Computed values

| Compound | Space group | System | Theory | Result |
|---|---|---|---|---|
| CaSn0.25Zr0.75O3 | Pnma | random alloy | r2SCAN meta-GGA | average nearest-neighbor distance d(Sn–O) 2.07 Å; average nearest-neighbor distance d(Zr–O) 2.10 Å |
| Ni0.333Zn2.667V2O8 | Cmce | random alloy | r2SCAN+U | average nearest-neighbor distance d(Ni–O) 2.07 Å; average nearest-neighbor distance d(Zn–O) 2.09 Å |